| formula | case | theory | remark | result |
|---|---|---|---|---|
| the aqueous cleavage of the Si-N bond of SiF3-N(SiH3)2 (a cluster model of silicon nitride) by water (helped by NH4⁺) | 3 further explicit waters, etchant at 1 mol/L, associative path | LC-ωPBE-D3(BJ)/SMD//B3LYP-D4 | this method missed its lab check | Gibbs free energy change at 25 °C on going from the separated reactants to transition state 4 (breaking of the Si-N bond) 22.4 kJ/mol; Gibbs free energy of the product complex relative to the separated reactants at 25 °C -17.5 kJ/mol |
| Si-N bond breaking by HF2⁻(aq) in SiCN modeled as a Si(NH2)3-NHSi(CH3)3 cluster | 3 further explicit waters, etchant at 1 mol/L, associative path | ωB97M-V/C-PCM//B3LYP-D4 | this method missed its lab check | Gibbs free energy change at 25 °C on going from the separated reactants to transition state 4 (breaking of the Si-N bond) 22.5 kJ/mol; Gibbs free energy of the product complex relative to the separated reactants at 25 °C 1.0 kJ/mol |
| silicon nitride wet-etch step in which water, aided by H3PO4, cleaves the Si-N bond of the model cluster Si(NH2)2(OH)-N(SiH3)2 in aqueous solution | 3 further explicit waters, etchant at 1 mol/L, associative path | ωB97M-V/SMD//B3LYP-D4 | this method missed its lab check; in ωB97M-V/SMD it lies below a neighboring minimum, so is no barrier from that side | free energy of the H-transfer transition state TS4 relative to the isolated reactants at 25 °C -54.2 kJ/mol; Gibbs energy of the seventh transition state relative to the separated reactants (H transfer, 25 °C) -5.8 kJ/mol |
| breaking of the Si-C bond in a cluster model of SiC or SiCO, Si(OH)3-CH2SiH3, through acid hydrolysis with H3O⁺ in water | 3 further explicit waters, etchant at 1 mol/L, dissociative path | LC-ωPBE-D3(BJ)/SMD//B3LYP-D4 | this method missed its lab check; no saddle was found, so a constrained structure stands in for it; probably too high, as the hydronium must stay beside the bond | free energy of the fourth transition state (forming the Si–O bond) with respect to the isolated reactants at 25 °C 137.1 kJ/mol |
| hydrolysis of the Si–N bond in the silicon nitride cluster model SiF3-NHSiH3 by water in aqueous solution | 3 further explicit waters, in pure water, associative path | r2SCAN-D4/SMD//B3LYP-D4 | this method missed its lab check; no saddle was found, so a constrained structure stands in for it | Gibbs free energy change at 25 °C on going from the separated reactants to transition state 4 (breaking of the Si-N bond) -12.9 kJ/mol |
| Si-O bond breaking by OH⁻(aq) in SiO2 modeled as a SiF3-OSi(OH)F2 cluster | 3 further explicit waters, etchant at 1 mol/L, associative path | ωB97M-V/C-PCM//B3LYP-D4 | this method missed its lab check | Gibbs energy of the fourth transition state relative to the separated reactants (Si-O breaks and 3 H transfers, 25 °C) -44.4 kJ/mol; Gibbs free energy of the product complex relative to the separated reactants at 25 °C -97.3 kJ/mol |
| aqueous cleavage of the Si-N bond of Si(NH2)2(OH)-NHSiH3 (a cluster model of silicon nitride) by water (helped by NH4⁺) | 3 further explicit waters, etchant at 1 mol/L, associative path | PBE0-D3(BJ)/SMD//B3LYP-D4 | this method missed its lab check | Gibbs free energy change at 25 °C on going from the separated reactants to transition state 4 (breaking of the Si-N bond) 6.2 kJ/mol; Gibbs free energy of the product complex relative to the separated reactants at 25 °C -59.8 kJ/mol |
| oxidation of the Ge–Si bond in the SiGe cluster model Ge(SiH3)(OH)2-SiH3 by HO2⁻ in water | 3 further explicit waters, etchant at 1 mol/L, multistep oxidation | ωB97M-V/C-PCM//B3LYP-D4 | this method missed its lab check | Gibbs energy of the fourth transition state relative to the separated reactants (Ge-O forms and O-O breaks, 25 °C) 7.8 kJ/mol; Gibbs free energy of the product complex relative to the separated reactants at 25 °C -471.3 kJ/mol |